Simulation summary

1. substitutional Si (for Ni) at the NiAl/wurtzite-AlN (110)/(000-1) coincidence interface, AlN N-terminated, most compressed Ni site, solute density 1/0.93 nm⁻², coincidence cell 8:11, twist 12.4°, ε(AlN) = 3.7%, -2.7%: r2SCAN meta-GGA (remark: not checked against measurements; an idealized interface, with no sites tried inside the AlN) E_seg relative to a substitutional site in bulk NiAl (negative if bound) -1.57 eV
2. Ta_Al at the NiAl(110)/α-quartz SiO2(0001) coincidence interface with O-terminated SiO2, solute in place of Al, 1.2 Å away from the interface plane, areal density one solute per 1.74 nm², 15:8 cell matching, rotation angle 30°, SiO2 in-plane strains of 2.9% and 0.8%: r2SCAN meta-GGA (remark: not checked against measurements; an idealized interface, with no sites tried inside the SiO2; the partner has distorted) E_seg relative to a substitutional site in bulk NiAl (negative if bound) -0.87 eV
3. Ta substituting for Ni at the Σ9 (221)[1-10] symmetric tilt grain boundary in CsCl-type NiAl, replacing the least crowded nickel atom, one solute atom for every 0.74 nm²: r2SCAN meta-GGA (remark: not checked against measurements) E_seg relative to a substitutional site in bulk NiAl (negative if bound) -0.65 eV